amorphous HfO2 with a surface OH density of 6.7 nm⁻², Hf atom (bonded to 4 Br, and to 2 O of the surface) of intact adsorbed HfBr4, adsorption density 0.84 nm⁻²; PBEsol ΔSCF on r2SCAN+rVV10 geometries (remark: not checked against measurements; one small patch, and a learned potential made the glass; less sure for a transition metal in a compound); core-level Hf 4f7/2 binding-energy shift (relative to Hf bonded to 4 Br in gaseous HfBr4) -2.33 eV